First-principles data

Task: estimate the WC result for Mg8N4HF3 (space group R-3m) (remark: doubtful: it includes the strain energy of another functional's geometry).
Answer: mixing energy relative to Mg2NF and Mg2NH in the Fd-3m structure 2.572 meV per atom